The (310) surface of Mg2 S3 Zn1 [Cmc2₁] was studied in r²SCAN+rVV10, where its surface energy equals 0.68 J/m².
The (010) surface of Ca1 N3 Zr2 [Pnma] was studied in r2SCAN meta-GGA, where its surface energy equals 1.11 J/m².
Within r2SCAN meta-GGA, the (11-1) surface of TmNi3Zn9 [C2/m] (no spin) is found to have a surface energy of 1.45 J/m².
Within r2SCAN meta-GGA, the (331) surface of Mg2 Pd1 [Fd3̄m] is found to have a surface energy of 1.11 J/m².
The (011̄) surface of Fe1 Li1 O8 Si3 [P1̄] was studied in r²SCAN+U, where its surface energy equals 0.89 J/m².
Within r2SCAN meta-GGA, the (100) surface of As3 La1 Zn3 [Pnma] is found to have a surface energy of 0.48 J/m².
Within r2SCAN meta-GGA, the (101̄) surface of S3 Ta2 [P2₁/m] is found to have a surface energy of 0.24 J/m².
The (321) surface of Ge1 Hf2 [I4/mcm] was studied in r2SCAN meta-GGA, where its surface energy equals 2.28 J/m².
Within r²SCAN+rVV10, the (100) surface of thulium sesquisulfide [Pnma] is found to have a surface energy of 0.87 J/m².
The (221) surface of Ge1 Ta1 [P2₁3] was studied in r2SCAN meta-GGA, where its surface energy equals 2.09 J/m².
Within r2SCAN meta-GGA, the (101) surface of Nb1 Ta7 [I4/mmm] is found to have a surface energy of 2.80 J/m².
Within r²SCAN+rVV10, the (022̄1) surface of Cd1 Hg1 S1 Se1 [R3m] is found to have a surface energy of 0.50 J/m².
Within r2SCAN meta-GGA, the (151) surface of Ni5Zn [Cmmm] is found to have a surface energy of 2.16 J/m².
The (001) surface of Ba1 P1 Pb1 [P4/nmm] was studied in r2SCAN meta-GGA, where its surface energy equals 0.36 J/m².
Within r2SCAN meta-GGA, the (101) surface of Be16 Ca1 Te32 Zn15 [I4̄m2] is found to have a surface energy of 0.56 J/m².
The (100) surface of In1 Pd1 Sr1 [Pnma] was studied in r²SCAN+rVV10, where its surface energy equals 1.04 J/m².
The (100) surface of Mn1 O4 Rh2 [Fd3̄m] was studied in r²SCAN+U+rVV10, where its surface energy equals 1.90 J/m².
Within r²SCAN+rVV10, the (213̄0) surface of Bi1 In2 [P6₃/mmc] (remark: perhaps lowered by a distortion) is found to have a surface energy of 0.48 J/m².
The (112) surface of bismuth(III) arsenate [I4₁/a] was studied in r2SCAN meta-GGA, where its surface energy equals 0.71 J/m².
The (120) surface of Sc4C5 [Pbam] was studied in r²SCAN+rVV10, where its surface energy equals 1.78 J/m².
The (101) surface of Cd2 Hg2 Mg1 Te5 [I4̄m2] was studied in r2SCAN meta-GGA, where its surface energy equals 0.28 J/m².
The (110) surface of Heusler Cu₂HfAl [Fm3̄m] was studied in r2SCAN meta-GGA, where its surface energy equals 1.94 J/m².
The (110) surface of Li1 O8 Sb3 [P2₁/c] was studied in r2SCAN meta-GGA (remark: may be polar), where its surface energy equals 1.53 J/m².
Within r2SCAN meta-GGA, the (101̄2) surface of C1 Nb1 Ti1 [P3m1] is found to have a surface energy of 2.24 J/m².